formula, system, theory, remark, spin-up minus spin-down electron count in the atom's Voronoi cell [electrons]
Si, "Se_Si-V_Si associate, charge -1, spin 1/2, about Cs symmetry, nucleus: Si with 4 Si at 2.36 Å, 4.08 Å from the atom with the most spin, mean of 2 alike", DD-PBE0 on HSE06 geometries, sensitive to the k-mesh, 0.017